Simulation summary

r²SCAN gives the Hᵢ-W_In associate in IGZO (P2/m, No. 10) (cation-ordered structure, In site coordinated by 6 O, average distance 2.19 Å, total magnetic moment 1 μB for q = +3 and 2 μB for q = +2) (remark: the pair isn't bound at some charges; such energies were too low in their lab check) a vertical optical ionization energy, electron to the conduction band, initial charge state +2 of 1.03 eV and a vertical photoluminescence energy for hole capture at charge +2 of 0.76 eV.
DD-r2SCAN gives the Na_Hf defect in baddeleyite-type hafnia (spin magnetic moments of 2 and 1 μB in charge states +1 and 0, respectively) (remark: the same atoms are lower as another defect; the host also self-traps holes; such values missed their lab check) a vertical photoionization energy for hole emission from charge state +1 of 2.69 eV.
r²SCAN predicts that Ir on Al's site in α-Al2O3 (R-3c) (net spin 2 μB at charge -2 and 1 μB at charge -3) (remark: one charge is never the lowest (negative U); the spin is unsure; such energies were too low in their lab check) has a vertical optical ionization energy, electron to the conduction band, initial charge state -3 of 3.47 eV and a vertical photoluminescence energy for hole capture at charge -3 of 3.68 eV.
HSE predicts that the Hᵢ defect in wurtzite aluminum nitride (P6₃mc, No. 186) (net spin moment: 0 μB for charge +1, 1 μB for charge 0, metastable defect configuration for charge +1) (remark: one charge is never the lowest (negative U); such energies were too low in their lab check) has a vertical optical ionization energy, electron to the conduction band, initial charge state 0 of 5.20 eV and a vertical photoluminescence energy for hole capture at charge 0 of 0.40 eV.
HISS gives the Pt_Ga defect in wurtzite gallium nitride (spin magnetic moments of 2 and 1 μB in charge states -1 and -2, respectively) (remark: such values missed their lab check) a vertical optical ionization energy, electron to the conduction band, initial charge state -2 of 1.45 eV and a vertical photoluminescence energy for hole capture at charge -2 of 2.61 eV.
HISS gives the Hᵢ-B_Si associate in β-silicon nitride (P6₃/m, No. 176) (net spin moment: 0 μB for charge 0, 1 μB for charge -1, metastable defect configuration for charge 0) (remark: a lower electronic state was found; one charge is never the lowest (negative U); such values missed their lab check) a vertical optical ionization energy, electron to the conduction band, initial charge state -1 of 6.55 eV and a vertical photoluminescence energy for hole capture at charge -1 of 0.08 eV.
HSE gives the S_Si defect in 4H-silicon carbide (P6₃mc, No. 186) (k configuration on the Si sublattice, M(q = +2) = 0 μ_B, M(q = +1) = 1 μ_B) (remark: the same atoms are lower as another defect; such energies were too low in their lab check) a vertical optical ionization energy, electron to the conduction band, initial charge state +1 of 2.34 eV and a vertical photoluminescence energy for hole capture at charge +1 of 0.80 eV.
r²SCAN gives the Ag_Ti defect in rutile (titanium dioxide) (net spin moment: 1 μB for charge 0, 0 μB for charge -1, metastable defect configuration for charge 0) (remark: the spin is unsure; depends on the cell's size; the host also self-traps holes; such energies were too low in their lab check) a vertical photoionization energy for hole emission from charge state 0 of 1.03 eV.